When intermetallic Ru2Ni2CuAl5 (P2/m, no. 10) (+1.2% uniaxial strain along [001]) is calculated with rev-vdW-DF2, the electronic DOS in a window of about ±0.2 eV centered on the Fermi energy is 0.347 states/eV per atom. We ran PBE on CaMnAsBi (I-4m2, no. 119) (on the lattice of BaMnAsBi) (remark: doubtful) and found that its electronic DOS in a window of about ±0.2 eV centered on the Fermi energy is 0.343 states/eV per atom. We ran LAK on ordered Ta0.5Nb0.5Al3 (Cmmm, no. 65) (-2.25% biaxial strain in the (010) plane, other dimensions held) and found that its electronic DOS in a window of about ±0.2 eV centered on the Fermi energy is 0.112 states/eV per atom. When MgAg2Al (Fm-3m) is calculated with r2SCAN, the electronic DOS in a window of about ±0.2 eV centered on the Fermi energy is 0.196 states/eV per atom and the mean Fermi speed is 13.76 10⁵ m/s. When ordered Zr0.25Ti0.75Si (Pm, no. 6) (at 4 GPa) is calculated with MS2, the electronic DOS in a window of about ±0.2 eV centered on the Fermi energy is 0.271 states/eV per atom. When intermetallic Au3Cu3In2 (Amm2, no. 38) is calculated with PBE, the electronic DOS in a window of about ±0.2 eV centered on the Fermi energy is 0.329 states/eV per atom. When ordered Si1.5Ge0.5C (P3m1, no. 156) (at 2 GPa) is calculated with LDA, the electronic DOS in a window of about ±0.2 eV centered on the Fermi energy is 0.240 states/eV per atom. We ran vdW-DF on Ga2NAs (P3m1, no. 156) and found that its electronic DOS in a window of about ±0.2 eV centered on the Fermi energy is 0.155 states/eV per atom. We ran revPBE on strontium copper arsenide (SrCu2As2) (I4/mmm, no. 139) (on the lattice of SrPd2As2) and found that its electronic DOS in a window of about ±0.2 eV centered on the Fermi energy is 0.270 states/eV per atom. When Sr2RhO2S2 (Imm2) is calculated with PBE, the electronic DOS in a window of about ±0.2 eV centered on the Fermi energy is 0.457 states/eV per atom, the near-E_F spin polarization is -52.22 % and the highest spin moment of any atom is 0.451 μ_B. We ran r2SCAN on ruthenium nickel germanide (RuNiGe4) (R-3m, no. 166) (+3% biaxial strain in the (11-20) plane) and found that its electronic DOS in a window of about ±0.2 eV centered on the Fermi energy is 0.456 states/eV per atom. When BaHg2PAs (P4mm) (on the lattice of BaSn2PAs) is calculated with r2SCAN (remark: doubtful), the electronic DOS in a window of about ±0.2 eV centered on the Fermi energy is 0.584 states/eV per atom. When NbAuCGe (R3m, no. 160) is calculated with PBE, the electronic DOS in a window of about ±0.2 eV centered on the Fermi energy is 0.423 states/eV per atom and the mean Fermi speed is 5.144 10⁵ m/s. When barium hafnium niobium oxide (Ba2HfNbO6) (P4/mmm, no. 123) is calculated with PBE, the electronic DOS in a window of about ±0.2 eV centered on the Fermi energy is 0.255 states/eV per atom. We ran SCAN on BaCaAu2Si2 (Pmm2) and found that its electronic DOS in a window of about ±0.2 eV centered on the Fermi energy is 0.550 states/eV per atom. We ran PBEsol on ordered Ta0.5Nb0.5Co2 (F-43m, no. 216) (spins ferromagnetic) and found that its electronic DOS in a window of about ±0.2 eV centered on the Fermi energy is 1.538 states/eV per atom, its highest spin moment of any atom is 0.002 μ_B and its near-E_F spin polarization is -1.12 %.